tetragonal perovskite SrHfO$_{3}$ | PBE | calculated energy band gap: 4.15 eV; vs lab value: SrHfO3 (cubic perovskite, Pm-3m): band gap = 6.1 eV
Al2 La1 O12 Y5 [No. 8] | RPBE | calculated energy band gap: 4.59 eV
In1 N3 Sc1 Y1, (110)-oriented film, approximately 10 Å thick, with La on the outermost Y sites | HSE06 | calculated energy band gap: 1.28 eV
Ca1 F2 [No. 225] | PBEsol | calculated energy band gap: 7.21 eV; vs lab value: band gap = 12.0 eV (fluorite)
zinc-blende InAs [F-43m] | rSCAN (remark: doubtful: so small a gap may close between the k-points) | calculated energy band gap: 0.08 eV; vs lab value: band gap = 0.36 eV (sphalerite, at Γ)
IrNiSi2 [Pmm2], (110) surface, 6.7 Å film | PBE | calculated energy band gap: 0.00 eV
Al1 P1, ultrathin sheet | HSE06 | calculated energy band gap: 3.23 eV
C2 Si1 Ti1 [No. 186] | PBE | calculated energy band gap: 1.20 eV
Pd1 Pt1 Si2 [No. 26], (010) face, d$_{slab}$ = 18.0 Å | optB86b-vdW | calculated energy band gap: 0.00 eV
Al1 Cu1 Sb4 Te8 [No. 12], ultrathin sheet, 2-layer | rev-vdW-DF2 | calculated energy band gap: 0.00 eV
wurtzite MgTe [No. 186], (11-20) face, d$_{slab}$ = 11.4 Å | HSE06@PBE | calculated energy band gap: 3.44 eV; vs lab value: bulk MgTe (β, wurtzite, P63mc): band gap = 3.49 eV (direct)
ordered MgI$_{1.25}$Br$_{0.75}$ [No. 8], ultrathin sheet, 2-layer | HSE06@PBE | calculated energy band gap: 4.69 eV